{"formula": "cubic cadmium telluride", "sg": "F-43m, cubic", "case": "under hydrostatic tension", "xc": "RPBE", "remark": "not checked against measurements; in r2SCAN an instability sets in before the peak", "ideal hydrostatic tensile strength (first maximum of the true stress) [GPa]": 4.55, "mean linear engineering strain at peak stress [%]": 14}